DFT results

Calculations on a neutral H interstitial in Ba2AlTaO6 (Fm-3m) (40-atom cell, from the pure elements) with HSE (remark: doubtful: it includes the strain energy of another functional's geometry) yield a defect formation enthalpy ΔH$_{f}$ of 3.16 eV.

With HSE, we obtain for the point defect V$_\text{Zn}^{0}$ in orthorhombic RbAgZnS$_{2}$ (Cmme, orthorhombic) (relative to the pure elements, supercell of 40 atoms) (remark: doubtful: it includes the strain energy of another functional's geometry) a defect formation enthalpy ΔH$_{f}$ of 4.60 eV.